The band of the O-H stretch of OH bonded to Si (2 modes per cell) at the reacting site before the step O-H* + SiHCl3 → O-SiHCl2* + HCl on amorphous SiO2 with 4.1 OH per nm² (1.5 nm² cell) was studied in rev-vdW-DF2 (remark: such values missed their lab check in r2SCAN+rVV10; one small patch, and a learned potential made the glass), where its harmonic wavenumber (intensity-weighted mean) equals 3716 cm-1.